{"formula": "MgRh3V2(1 0 1) surface", "sg": "P4/mmm, tetragonal", "case": "10.9 Å film", "xc": "r²SCAN", "nearest-neighbor distance averaged over all atoms [Å]": 2.484, "slab thickness between the outermost nuclei [Å]": 9.773, "closest atom–atom distance [Å]": 2.338}
{"formula": "In2Pd4Ti3(0001) surface", "sg": "P-3m1, trigonal", "case": "8.5 Å film", "xc": "r²SCAN", "nearest-neighbor distance averaged over all atoms [Å]": 2.650, "slab thickness between the outermost nuclei [Å]": 6.713, "closest atom–atom distance [Å]": 2.587}
{"formula": "As2Rh2Sr(1 0 1) surface", "sg": "I4/mmm, tetragonal", "case": "7.6 Å film", "xc": "r²SCAN", "nearest-neighbor distance averaged over all atoms [Å]": 2.544, "slab thickness between the outermost nuclei [Å]": 6.647, "closest atom–atom distance [Å]": 2.341}
{"formula": "barium disilicide(0 0 1) surface", "sg": "P4332, cubic", "case": "5.0 Å film", "xc": "r²SCAN", "nearest-neighbor distance averaged over all atoms [Å]": 2.633, "slab thickness between the outermost nuclei [Å]": 3.573, "closest atom–atom distance [Å]": 2.311}
{"formula": "RbBeCl3", "sg": "Cmc21", "case": "(010) surface, 20.6 Å film", "xc": "HSE06", "nearest-neighbor distance averaged over all atoms [Å]": 2.278, "slab thickness between the outermost nuclei [Å]": 18.29, "closest atom–atom distance [Å]": 1.965}
{"formula": "Cu3Sn", "case": "(111) film, about 9 Å thick, with In for the outermost Sn", "xc": "PBEsol", "nearest-neighbor distance averaged over all atoms [Å]": 2.594, "separation of the outermost nuclei along the surface normal [Å]": 7.186, "nearest-neighbour separation between a substitutional atom and the host film [Å]": 2.729}
{"formula": "AuCl2K(1 0 0) surface", "sg": "C2/m, monoclinic", "case": "8.1 Å film", "xc": "PBEsol", "nearest-neighbor distance averaged over all atoms [Å]": 2.455, "closest atom–atom distance [Å]": 2.247}
{"formula": "CHf2Sb(11-20) surface", "sg": "P63/mmc, hexagonal", "case": "8.4 Å film", "xc": "r²SCAN", "nearest-neighbor distance averaged over all atoms [Å]": 2.381, "slab thickness between the outermost nuclei [Å]": 7.583, "closest atom–atom distance [Å]": 2.165}
{"formula": "bismuth vanadate(1 0 0) surface", "sg": "C2, monoclinic", "case": "9.5 Å film", "xc": "r²SCAN", "nearest-neighbor distance averaged over all atoms [Å]": 1.773, "slab thickness between the outermost nuclei [Å]": 8.446, "closest atom–atom distance [Å]": 1.624}
{"formula": "CaAg2Ge2", "sg": "I4/mmm", "case": "(100) surface, 6.4 Å film", "xc": "r²SCAN", "nearest-neighbor distance averaged over all atoms [Å]": 2.637, "slab thickness between the outermost nuclei [Å]": 4.755, "closest atom–atom distance [Å]": 2.386}
{"formula": "BaCuAs", "sg": "P213", "case": "(001) surface, 9.9 Å film", "xc": "HSE06", "nearest-neighbor distance averaged over all atoms [Å]": 2.643, "slab thickness between the outermost nuclei [Å]": 8.600, "closest atom–atom distance [Å]": 2.294}
{"formula": "AuCuInPt(1 0 0) surface", "sg": "I-4m2, tetragonal", "case": "9.9 Å film", "xc": "r²SCAN", "nearest-neighbor distance averaged over all atoms [Å]": 2.692, "slab thickness between the outermost nuclei [Å]": 9.087, "closest atom–atom distance [Å]": 2.631}
{"formula": "NdRu2Ge2", "sg": "I4/mmm", "case": "(100) surface, 4.2 Å film", "xc": "r²SCAN", "nearest-neighbor distance averaged over all atoms [Å]": 2.556, "slab thickness between the outermost nuclei [Å]": 2.860, "closest atom–atom distance [Å]": 2.500}
{"formula": "aragonite calcium carbonate(0 0 1) surface", "sg": "Pnma, orthorhombic", "case": "15.9 Å film", "xc": "HSE06", "nearest-neighbor distance averaged over all atoms [Å]": 1.498, "slab thickness between the outermost nuclei [Å]": 14.74, "closest atom–atom distance [Å]": 1.258}
{"formula": "Ni4Pd3(11-20) surface", "sg": "R3m, rhombohedral", "case": "6.6 Å film", "xc": "r²SCAN", "nearest-neighbor distance averaged over all atoms [Å]": 2.454, "slab thickness between the outermost nuclei [Å]": 5.504, "closest atom–atom distance [Å]": 2.314}
{"formula": "La2RuSi", "sg": "R3m", "case": "(11-20) surface, 6.3 Å film", "xc": "r²SCAN", "nearest-neighbor distance averaged over all atoms [Å]": 2.568, "slab thickness between the outermost nuclei [Å]": 4.665, "closest atom–atom distance [Å]": 2.354}